Simulation summary

Q: What does DFT-PBEsol give for Sc5Pd4Zn [P4/mmm]?
A: The volume is 17.5 A^3/atom.

Task: estimate the SevenNet-0 (machine-learned potential) result for Sr2PdZn [R3m].
Answer: volume 35.0 A^3/atom

Q: What does MS-B86bl give for Zr4NiGa [P4/mcc]?
A: The volume is 19.4 A^3/atom.

Task: estimate the DFT-PBEsol result for Hf5Zn2Ga [I4/mmm] (remark: doubtful: it relaxed to a cell whose proportions differ from the given one's by over 8%).
Answer: volume 18.3 A^3/atom

Q: What does SOGGA give for HfTi5Si4 [P4/m]?
A: The volume is 15.2 A^3/atom.

Q: What does SevenNet-l3i5 (machine-learned potential) give for KAgO2 [P2/m]?
A: The volume is 17.1 A^3/atom.

Task: estimate the hybrid DFT (HSE06) result for Mg3Y2Co2 [P2/m].
Answer: volume 21.4 A^3/atom

Task: estimate the DFT-PBEsol result for Sc4PdNi2Zn [R-3m].
Answer: volume 16.5 A^3/atom